{"formula": "LaPtAl", "sg": "P4/nmm", "xc": "r²SCAN", "crystallographic density D_x [g cm⁻³]": 9.02, "energy above the lowest-energy combination of other phases [meV atom⁻¹]": 32, "E_coh [eV per atom]": 5.49, "density of states at the Fermi level [per eV per atom]": 0.59}
{"formula": "NaPt2Ga", "sg": "P6_3/mmc", "case": "spin polarisation off", "xc": "r²SCAN", "crystallographic density D_x [g cm⁻³]": 11.53, "E_coh [eV per atom]": 4.23, "density of states at the Fermi level [per eV per atom]": 0.32}
{"formula": "Ta2CoC", "sg": "P63/mmc", "xc": "r²SCAN", "crystallographic density D_x [g cm⁻³]": 13.48, "energy above the lowest-energy combination of other phases [meV atom⁻¹]": 228, "E_coh [eV per atom]": 7.36, "density of states at the Fermi level [per eV per atom]": 0.53}
{"formula": "LiO3", "sg": "Fdd2", "xc": "r²SCAN", "crystallographic density D_x [g cm⁻³]": 2.19, "E_coh [eV per atom]": 3.18}
{"formula": "K3La5As6", "sg": "R3", "xc": "r2SCAN+rVV10", "crystallographic density D_x [g cm⁻³]": 5.16, "energy above the lowest-energy combination of other phases [meV atom⁻¹]": 159, "E_coh [eV per atom]": 4.31}
{"formula": "Mg2ScRuO6", "sg": "P-1", "xc": "r²SCAN", "crystallographic density D_x [g cm⁻³]": 4.45, "energy above the lowest-energy combination of other phases [meV atom⁻¹]": 27, "E_coh [eV per atom]": 5.60}
{"formula": "CaNiGe", "sg": "P2_13", "xc": "r²SCAN", "crystallographic density D_x [g cm⁻³]": 4.76, "energy above the lowest-energy combination of other phases [meV atom⁻¹]": 20, "E_coh [eV per atom]": 4.09, "density of states at the Fermi level [per eV per atom]": 0.24}
{"formula": "MgNb3S6", "sg": "R-3", "xc": "r²SCAN", "crystallographic density D_x [g cm⁻³]": 4.31, "E_coh [eV per atom]": 5.14, "density of states at the Fermi level [per eV per atom]": 0.452}
{"formula": "ZrNiAl-type GdPdAl", "xc": "PBE", "crystallographic density D_x [g cm⁻³]": 7.86, "energy above the lowest-energy combination of other phases [meV atom⁻¹]": 9, "E_coh [eV per atom]": 4.46, "density of states at the Fermi level [per eV per atom]": 0.73}
{"formula": "NH3BH3", "sg": "Pmn2_1", "experiment": "density = 0.7799 g/cm³ (orthorhombic (low-temperature), 200 K, from measured cell)", "xc": "PBE", "crystallographic density D_x [g cm⁻³]": 0.70, "energy above the lowest-energy combination of other phases [meV atom⁻¹]": 32, "E_coh [eV per atom]": 3.42}
{"formula": "BiCuF6", "sg": "P-1", "xc": "r²SCAN", "crystallographic density D_x [g cm⁻³]": 6.48, "E_coh [eV per atom]": 3.52}
{"formula": "CeLuO3", "sg": "Pnma", "xc": "r²SCAN", "crystallographic density D_x [g cm⁻³]": 8.37, "E_coh [eV per atom]": 7.10}